According to r2SCAN+U, ZnNiTiO(PO4)2 [Pnma] has an average Bader volume of Zn of 11.5 Å3, an average Bader volume of Ni of 8.7 Å3, an average Bader volume of Ti of 7.0 Å3, an average Bader volume of P of 2.8 Å3 and an average Bader volume of O of 14.5 Å3.